Calculated properties

## hexagonal LuScH2Br4 (P-6m2, #187), 1 + 1 superlattice
PET-OMAD-S+D3(BJ) (machine-learned potential) results
Hill shear modulus: 22.66 GPa
polycrystalline Young's modulus (Hill): 55.99 GPa
maximum phonon frequency at Γ (simulation cell): 1245 cm^-1
Poisson's ratio from the Hill-averaged bulk and shear moduli: 0.235

## rhombohedral CsLuTe2 (R-3m, #166)
PET-OMat-S+D3(BJ) (machine-learned potential) results
mean atomic volume: 37 Å^3/atom

## tetragonal MgZnC (P4/mmm, #123), 2 + 2 superlattice
DFT-PBEsol results
energy at which optical absorption first reaches 10 per micrometre: 1.978 eV
reflectance (589 nm): 34.05 %
real part of the complex refractive index at 589 nm: 3.716
absorption index k at 589 nm: 0.546
real part of the complex refractive index at 193 nm: 1.692
absorption index k at 193 nm: 2.793

## CaUSi4 (Pmma), 2 + 2 superlattice
DFT-r2SCAN results
remark: not the ground state; doubtful: it relaxed to a cell whose proportions differ from the given one's by over 8%
magnetization M: 0.4 μ_B/atom

## tetragonal Hf2Cu3 (P4/nmm, #129)
DFT-PBEsol results
density of electronic states g(E) within roughly 0.4 eV on either side of the Fermi level: 0.451 states/eV per atom

## A15 Ta3Au
MS1 results
remark: doubtful: it includes the strain energy of another functional's geometry
ΔEf: -0.1 eV per atom

## SnHgSe2, atomically thin sheet, two layers, parallel, Se over Sn
rVV10 results
remark: doubtful
E_vac − E_VBM: 4.7 eV

## monoclinic WPt2Pd2 (C2/m, #12)
EAM (force field) results
compression modulus: 221 GPa

## tetragonal Ru2Co2Cu2AlGa (P4mm, #99), 2 + 2 superlattice
DFT-PBEsol results
calculated energy gap: 0.0 eV

## zinc selenide
DFT (LDA) results
hole effective mass mh* harmonically averaged over directions: 0.186 mₑ
experiment: hole mass = 0.6 m_e (zincblende)

## trigonal SnPbMg2Se2Te2 (P3m1, #156), 1 + 1 superlattice
SG4 results
remark: doubtful
me*: 0.31 mₑ

## monoclinic Ge2HfZrO6 (Pm, #6), 1 + 1 superlattice
DFT-PBEsol results
mean atomic volume: 14 Å^3/atom

## Cr4AsP (P4/mmm), 1 + 1 superlattice
MGGAC results
remark: not the ground state
magnetization M: 2.0 μ_B/atom

## orthorhombic RuAl2 (Pnma, #62)
DFT-HSE06 results
density of electronic states g(E) within roughly 0.4 eV on either side of the Fermi level: 0.311 states/eV per atom

## monoclinic ordered Rb0.5K0.5O (C2/m, #12), 2 + 2 superlattice
WC results
mean atomic volume: 20 Å^3/atom

## HgAsP (R3m)
RPA@r²SCAN results
remark: doubtful: it includes the strain energy of another functional's geometry
ΔEf: 0.1 eV per atom